Computed values

1. gas-phase dissociation IrCp(NCMe)⁻ → Ir(NCMe) + Cp⁻, NCMe: acetonitrile: ωB97M-V//ωB97X-D3(BJ) (remark: not checked against measurements) dissociation energy at 0 K 2.35 eV
2. PtO⁻ + Br dissociation channel of isolated PtOBr⁻: ωB97M-V//ωB97X-D3(BJ) (remark: not checked against measurements) dissociation energy at 0 K 4.22 eV
3. gas-phase fragmentation of the rearranged MoO2HCl⁺ cation to H⁺ and neutral MoO2Cl: ωB97M-V//ωB97X-D3(BJ) (remark: not checked against measurements) dissociation energy at 0 K 7.63 eV
4. the gas-phase dissociation BCl(AsH3)⁺ → B(AsH3) + Cl⁺: ωB97M-V//ωB97X-D3(BJ) (remark: not checked against measurements) dissociation energy at 0 K 10.77 eV